First-principles data

Compound; Case; Functional; Remark; Result
polar o-phase (Pca21) ZrO2(001) with IrAl(110) top and bottom contacts shorted together; 8 cation planes thick, CsCl-type IrAl strained to fit the film, abrupt single-domain model, polarization counted from cubic fluorite, at the interface that the polarization points toward; r²SCAN+rVV10; not checked against measurements; "N_contacts/A for O(film)–Al(electrode) 3.8 per nm²; minimum d(O–Al) across the interface (film O, electrode Al) 1.82 Å; average length of interfacial contacts between O atoms of the film and Al atoms of the electrode 1.89 Å; N_contacts/A for O(film)–Ir(electrode) 2.5 per nm²; minimum d(O–Ir) across the interface (film O, electrode Ir) 2.10 Å; average length of interfacial contacts between O atoms of the film and Ir atoms of the electrode 2.16 Å"
a shorted capacitor of polar (Pca21) ZrO2 (001) between NiAl(110) electrodes; 8 cation planes thick, CsCl-type NiAl strained to fit the film, abrupt single-domain model, polarization counted from cubic fluorite, at the interface that the polarization points away from; r²SCAN+rVV10; "not checked against measurements; the electrode is strained by up to 7.8%; an electrode reconstructed"; "N_contacts/A for O(film)–Al(electrode) 7.5 per nm²; minimum d(O–Al) across the interface (film O, electrode Al) 1.77 Å; average length of interfacial contacts between O atoms of the film and Al atoms of the electrode 1.80 Å; N_contacts/A for Zr(film)–Al(electrode) 12.5 per nm²; minimum d(Zr–Al) across the interface (film Zr, electrode Al) 3.26 Å; average length of interfacial contacts between Zr atoms of the film and Al atoms of the electrode 3.40 Å"
ferroelectric t-KNbO3(001) (P4mm) between (001)-oriented aluminum plates with no voltage across them; 16 cation planes thick, ending in NbO2 below and KO above, fcc Al strained to fit the film, abrupt single-domain model, polarized toward the top interface, at the interface that the polarization points away from; r²SCAN+rVV10; "not checked against measurements; an electrode reconstructed"; "N_contacts/A for O(film)–Al(electrode) 12.7 per nm²; minimum d(O–Al) across the interface (film O, electrode Al) 1.94 Å; average length of interfacial contacts between O atoms of the film and Al atoms of the electrode 1.98 Å; N_contacts/A for Nb(film)–Al(electrode) 25.4 per nm²; minimum d(Nb–Al) across the interface (film Nb, electrode Al) 2.99 Å; average length of interfacial contacts between Nb atoms of the film and Al atoms of the electrode 3.00 Å"
polar o-phase (Pca21) ZrO2(001) with CoAl(110) top and bottom contacts shorted together; 8 cation planes thick, CsCl-type CoAl strained to fit the film, abrupt single-domain model, polarization counted from cubic fluorite, at the interface that the polarization points away from; r²SCAN+rVV10; "not checked against measurements; the electrode is strained by up to 6.5%"; "N_contacts/A for O(film)–Al(electrode) 11.3 per nm²; minimum d(O–Al) across the interface (film O, electrode Al) 1.87 Å; average length of interfacial contacts between O atoms of the film and Al atoms of the electrode 1.95 Å; N_contacts/A for O(film)–Co(electrode) 7.5 per nm²; minimum d(O–Co) across the interface (film O, electrode Co) 1.92 Å; average length of interfacial contacts between O atoms of the film and Co atoms of the electrode 1.98 Å"
short-circuited Al(111)/wurtzite ZnO(0001)/Al(111) capacitor; 8 cation planes thick, fcc Al strained to fit the film, single domain, at the interface that the polarization points away from; r²SCAN+rVV10; "not checked against measurements; an electrode reconstructed; an interface reacted"; "N_contacts/A for O(film)–Al(electrode) 33.3 per nm²; minimum d(O–Al) across the interface (film O, electrode Al) 1.79 Å; average length of interfacial contacts between O atoms of the film and Al atoms of the electrode 1.81 Å; N_contacts/A for Zn(film)–Al(electrode) 11.1 per nm²; minimum d(Zn–Al) across the interface (film Zn, electrode Al) 2.49 Å; average length of interfacial contacts between Zn atoms of the film and Al atoms of the electrode 2.51 Å"
polar o-phase (Pca21) ZrO2(001) with RuAl(110) top and bottom contacts shorted together; 8 cation planes thick, CsCl-type RuAl strained to fit the film, abrupt single-domain model, polarization counted from cubic fluorite, at the interface that the polarization points away from; r²SCAN+rVV10; not checked against measurements; "N_contacts/A for O(film)–Al(electrode) 7.5 per nm²; minimum d(O–Al) across the interface (film O, electrode Al) 1.83 Å; average length of interfacial contacts between O atoms of the film and Al atoms of the electrode 1.86 Å; N_contacts/A for O(film)–Ru(electrode) 11.3 per nm²; minimum d(O–Ru) across the interface (film O, electrode Ru) 2.15 Å; average length of interfacial contacts between O atoms of the film and Ru atoms of the electrode 2.22 Å"